Calculated properties

crystal  method  segregation energy from the bulk [eV]  shift of the electron barrier [eV]
Se for Si in the film (site 5, with 7 Ti and 1 Ge as neighbours) at a contact of amorphous Ti0.50(Si,Ge)0.50 on Si0.5Ge0.5, sample 21  r2SCAN (our DFT code, on VASP's structure)  -2.65  0.115